Computed values

r²SCAN+U run on Co1 F5 K2 (space group Pmmm, no. 47) finished: electron mass (along a) = 29 m_e
HSE06 hybrid DFT run on C4 Fe2 Na6 O16 S1 (space group Fddd, no. 70) finished: sizes of the largest moments within atomic spheres (Fe) = 3.49 μB
r2SCAN meta-GGA run on Sc4MgPdGa2 (space group R-3m) (remark: metallic, and in good metals electrons carry most of the heat) finished: bulk over shear modulus = 1.89, longitudinal sound speed = 5.41 km/s, transverse sound speed = 3.01 km/s, mean sound speed = 3.35 km/s, Debye temperature = 372 K, minimum lattice thermal conductivity = 0.88 W/(m K)
r2SCAN meta-GGA run on HfF4 (space group P21/c) finished: elastic constant (C46) = 7.6 GPa
r²SCAN+rVV10 run on Br5 Cl2 Cs3 Mg2 (space group I4/mmm, no. 139) finished: energy above hull = 39 meV/atom, cohesive energy = 3.35 eV/atom, density = 3.90 g/cm³
r2SCAN meta-GGA run on Ca1 O6 Te1 Zr1 (space group P312, no. 149) finished: formation energy = -2.51 eV/atom
r2SCAN meta-GGA run on Ca1 Cu4 Si2 (space group I4/mcm, no. 140) finished: quadrupole coupling size (Cu) = 13.0 MHz, highest NQR line (Cu) = 6.60 MHz, field gradient Vzz (Si) = -2.43 ×10²¹ V/m², field gradient's asymmetry (Si) = 0.22
r2SCAN meta-GGA run on triclinic K2Mo4O13 finished: mean electron effective mass = 16.00 m_e